Calculated properties

## interstitial H near the interface of Al2O3 on cation-terminated In0.5Ga0.5As(001), 4.3 Å into the In0.5Ga0.5As from interface 1, the upper cation-terminated (001) face of In0.5Ga0.5As against Al2O3, bonded to 1 As at charge +1, bonded to 1 Ga at charge -1
TASK results
remark: one site in one model; one charge is only metastable; its depth differs with its charge; the same calculation in HSE06 missed its lab check
defect transition level (+1/0) above E_V of In₀.₅Ga₀.₅As: 1.04 eV